ωB97M-V//ωB97X-D3(BJ) run on gaseous (CH3)3COC(O)CH2 (remark: not checked against measurements) finished: adiabatic ionization energy (the cation is rearranged) = 7.81 eV